DFT results

formula & space group & system & method & remark & result \\
\hline
ScPt5Si & P4/mmm & - & r2SCAN meta-GGA & - & highest phonon energy 46 meV \\
Cd₄Al₆MoO₁₆ & #217 & conduction electrons & r2SCAN + SOC & - & Seebeck coefficient at 900 K (doping 1e+18 per cm³) -553 μV/K; Seebeck coefficient at 900 K (doping 1e+19 per cm³) -356 μV/K; Seebeck coefficient at 900 K (doping 1e+20 per cm³) -171 μV/K \\
Zn₂GaTaN₄ & #31 & - & r2SCAN meta-GGA & - & isochoric specific heat at 298 K 0.339 J/(g K) \\
α-V₃S & - & - & r2SCAN meta-GGA & - & rms displacement along one axis at 298 K (V) 0.064 Å; rms displacement along one axis at 298 K (S) 0.069 Å \\
Ag₂CdGeTeSe₃ & #8 & conduction electrons & r2SCAN + SOC & The undoped crystal's own electrons and holes change the coefficient by 10 μV/K or more up to 10¹⁸ per cm³ at 600 K and up to 10¹⁹ at 900 K, and the second set's often at heavier doping and lower temperature too. Those values hang on the gap, and on giving electrons and holes the same relaxation time. r2SCAN usually makes a gap too narrow. HSE06 gives these bands a gap of 0.65 eV & Seebeck coefficient at 900 K (doping 1e+18 per cm³) -89 μV/K; Seebeck coefficient at 900 K (doping 1e+19 per cm³) -121 μV/K; Seebeck coefficient at 900 K (doping 1e+20 per cm³) -100 μV/K \\
LuSBr & #59 & conduction electrons & HSE06 + SOC & - & highest power factor over relaxation time (300 K) 16 ×10¹⁰ W/(m K² s); highest power factor over relaxation time (600 K) 48 ×10¹⁰ W/(m K² s); highest power factor over relaxation time (900 K) 76 ×10¹⁰ W/(m K² s) \\
C₁₄H₁₆N₂O₈Zn & #2 & p-type conduction & HSE06 + SOC & - & Seebeck coefficient at 600 K (doping 1e+18 per cm³) 737 μV/K; Seebeck coefficient at 600 K (doping 1e+19 per cm³) 539 μV/K; Seebeck coefficient at 600 K (doping 1e+20 per cm³) 341 μV/K; Seebeck coefficient at 600 K (doping 1e+21 per cm³) 146 μV/K \\
LiFeMoO₄Cl & #11 & - & r2SCAN+U and HSE06 & - & electronic permittivity 3.37; ionic permittivity 5.21; refractive index 1.84; birefringence 0.089; reflectance below the gap 0.087; electronic polarisability 13.0 Å³ per formula unit \\